Simulation summary

| Crystal | Symmetry | Theory | Result |
|---|---|---|---|
| Gd3InO | Pm-3m | MACE-MPA-0 (machine-learned potential) | volume 23.2 Å³ per atom |
| Ru2CuAl2 | I4mm | HSE | computed electronic band gap 0.00 eV |
| PbS2 | Pnnm | HLE16 | E_onset (α = 10 μm⁻¹) 2.118 eV; reflectivity at 589 nm 25.93 %; refractive index at 589 nm 2.998; optical constant k at λ = 589 nm 0.452; refractive index at 193 nm 1.643; optical constant k at λ = 193 nm 1.144 |
| LiIr2Sn2 | Pmmn | MN15-L | density of states N(E) averaged over approximately EF ± 0.4 eV 0.376 states/eV per atom |